DFT results

Task: estimate the r2SCAN meta-GGA result for Li2Ba3ZrP4O16 [P-3].
Answer: Raman efficiency of the most intense line above 50 cm⁻¹ 52.0 10⁻⁹ per cm and steradian, differential Raman cross-section per unit volume summed over all non-LO lines above 50 cm⁻¹ 284.8 10⁻⁹ per cm and steradian and area of the dominant Raman line normalised to that of the whole spectrum 18 %